According to HSE06, O_i near the m-HfO2(001)/a-SiO2 interface (2.2 Å into the monoclinic HfO2 from interface 1, bonded to 2 Hf + 1 O at charge +2, bonded to 2 Hf + 1 Si at charge -2) (remark: one site in one model; the defect moves or rebonds away from this site; not converged with the cell's size; its depth differs with its charge; this method missed its lab check) has a transition level above valence band of monoclinic HfO2 (0/-2) of 1.98 eV, a transition level below conduction band of monoclinic HfO2 (0/-2) of 3.70 eV, a transition level above valence band of amorphous SiO2 (0/-2) of 2.52 eV and a transition level below conduction band of amorphous SiO2 (0/-2) of 4.95 eV.